Simulation summary

Compound  Symmetry  Case  Theory  Remark  Surface energy [J m-2]
WPd₁₂  Im3̄  (001)-oriented surface, slab thickness = 11.0 Å  rev-vdW-DF2  doubtful: it includes the strain energy of another functional's geometry  1.99
PtNi3  I4/mmm  (100) surface, 5.4 Å film  DFT-r2SCAN  -  2.42
RbBeF3  P212121  (001) surface, 12.5 Å film  DFT-HSE06  -  0.14
Sn₅S₆  C2/m  (110)-oriented surface, slab thickness = 11.8 Å  HISS  doubtful: it includes the strain energy of another functional's geometry  0.02
HfCrSi  Pnma  (010)-oriented surface, slab thickness = 5.1 Å  MACE-MPA-0 (machine-learned potential)  -  2.24
Y₅S₆  C2/m  (010)-oriented surface, slab thickness = 11.5 Å  MACE-MPA-0 (machine-learned potential)  -  1.24
IrNi₄Zn₅  P4/mmm  (110)-oriented surface, slab thickness = 6.2 Å  BEEF-vdW  doubtful: it includes the strain energy of another functional's geometry  1.48
ZrAu2Ga  Fm-3m  (110) surface, 4.6 Å film  r²SCAN+SOC  -  1.09
Ga₅N₂As₂Sb  R3m  (112̄0)-oriented surface, slab thickness = 5.6 Å  DFT-PBEsol  -  0.38
Hf₂VPt  P4/mmm  (110)-oriented surface, slab thickness = 6.9 Å  DFT-PBEsol  doubtful  2.10
SrCaSb  I4/mmm  (100)-oriented surface, slab thickness = 7.2 Å  MACE-MPA-0 (machine-learned potential)  -  0.57
WRuNi₂  I4/mmm  (100)-oriented surface, slab thickness = 7.3 Å  optPBE-vdW  doubtful: it includes the strain energy of another functional's geometry  2.70